Simulation summary

| crystal | symmetry | theory | result |
|---|---|---|---|
| TaNbVW | F-43m, no. 216 | r2SCAN | 5d orbital population per W atom (occupied states) 5.1; occupied W 5d band center relative to the Fermi level -2.06 eV |
| Pt9Cu2In | P4/mmm, no. 123 | r2SCAN | 5p orbital population per In atom (occupied states) 2.1; occupied In 5p band center relative to the Fermi level -4.90 eV |
| Hf2Co3Ni4 | Fmmm, no. 69 | r2SCAN | 5d orbital population per Hf atom (occupied states) 3.2; occupied Hf 5d band center relative to the Fermi level -2.79 eV; 3d orbital population per Co atom (occupied states) 7.8; occupied Co 3d band center relative to the Fermi level -2.64 eV; 3d orbital population per Ni atom (occupied states) 8.8; occupied Ni 3d band center relative to the Fermi level -1.85 eV |
| Ag5Ga2Sn | Immm, no. 71 | r2SCAN | 5s orbital population per Sn atom (occupied states) 1.6; occupied Sn 5s band center relative to the Fermi level -6.67 eV; 5p orbital population per Sn atom (occupied states) 2.6; occupied Sn 5p band center relative to the Fermi level -3.75 eV |
| Ca2Pt4Ge3As | P-4m2, no. 115 | r2SCAN | 4s orbital population per As atom (occupied states) 1.7; occupied As 4s band center relative to the Fermi level -11.78 eV; 4p orbital population per As atom (occupied states) 3.7; occupied As 4p band center relative to the Fermi level -4.42 eV |
| Zr2Rh5GaB2 | P4/mbm | r2SCAN | 4d orbital population per Zr atom (occupied states) 2.8; occupied Zr 4d band center relative to the Fermi level -3.51 eV; 4d orbital population per Rh atom (occupied states) 8.2; occupied Rh 4d band center relative to the Fermi level -3.65 eV; 4s orbital population per Ga atom (occupied states) 1.1; occupied Ga 4s band center relative to the Fermi level -7.75 eV |
| K2SiSeS2 | C2/m, no. 12 | r2SCAN+rVV10 | 3p orbital population per K atom (occupied states) 6.0; K 3p-band center vs. VBM (occupied states) -13.06 eV; 3p orbital population per Si atom (occupied states) 2.2; 4p orbital population per Se atom (occupied states) 4.9; Se 4p-band center vs. VBM (occupied states) -1.18 eV; 3p orbital population per S atom (occupied states) 4.9 |
| Tb3CuGeSe7 | P6_3, no. 173 | r2SCAN | 4p orbital population per Se atom (occupied states) 4.6; Se 4p-band center vs. VBM (occupied states) -2.61 eV |
| Pa2O2Se2S | R-3m, no. 166 | r2SCAN+rVV10 | 6d orbital population per Pa atom (occupied states) 2.0; Pa 6d-band center vs. VBM (occupied states) -4.08 eV; 5f orbital population per Pa atom (occupied states) 1.6; Pa 5f-band center vs. VBM (occupied states) -2.38 eV; 2p orbital population per O atom (occupied states) 4.5; O 2p-band center vs. VBM (occupied states) -4.77 eV |
| ZnAl4As4Se | R3m, no. 160 | r2SCAN | 3d orbital population per Zn atom (occupied states) 10; Zn 3d-band center vs. VBM (occupied states) -6.80 eV; 3p orbital population per Al atom (occupied states) 1.7; 4s orbital population per As atom (occupied states) 1.4; As 4s-band center vs. VBM (occupied states) -10.74 eV; 4p orbital population per As atom (occupied states) 4.0 |
| Mg2Ag2Zn5Al | P4/mbm, no. 127 | r2SCAN | 4d orbital population per Ag atom (occupied states) 9.8; occupied Ag 4d band center relative to the Fermi level -5.92 eV; 3d orbital population per Zn atom (occupied states) 10; occupied Zn 3d band center relative to the Fermi level -7.68 eV; 3p orbital population per Al atom (occupied states) 3.3; occupied Al 3p band center relative to the Fermi level -3.59 eV |
| La7Ir2Sn2 | Imm2, no. 44 | r2SCAN | 5d orbital population per La atom (occupied states) 2.1; occupied La 5d band center relative to the Fermi level -1.83 eV; 4f orbital population per La atom (occupied states) 0.2; occupied La 4f band center relative to the Fermi level -1.69 eV; 5d orbital population per Ir atom (occupied states) 8.0; occupied Ir 5d band center relative to the Fermi level -2.68 eV |
| NaIrIn5 | P4/mmm | r2SCAN | 5d orbital population per Ir atom (occupied states) 8.2; occupied Ir 5d band center relative to the Fermi level -2.55 eV; 5s orbital population per In atom (occupied states) 1.2; occupied In 5s band center relative to the Fermi level -5.57 eV; 5p orbital population per In atom (occupied states) 2.0; occupied In 5p band center relative to the Fermi level -3.33 eV |
| TaAsO4 | Pnna | r2SCAN | 2p orbital population per O atom (occupied states) 4.9; O 2p-band center vs. VBM (occupied states) -3.00 eV |
| C28H18N4O4S4 | P-1, no. 2 | r2SCAN+rVV10 | 2p orbital population per C atom (occupied states) 2.5; C 2p-band center vs. VBM (occupied states) -6.81 eV; 1s orbital population per H atom (occupied states) 0.6; H 1s-band center vs. VBM (occupied states) -7.45 eV; 2p orbital population per O atom (occupied states) 4.1; O 2p-band center vs. VBM (occupied states) -6.47 eV |
| MgIr2Si | Cmcm | r2SCAN | 5d orbital population per Ir atom (occupied states) 8.3; occupied Ir 5d band center relative to the Fermi level -3.30 eV; 3p orbital population per Si atom (occupied states) 2.9; occupied Si 3p band center relative to the Fermi level -5.24 eV |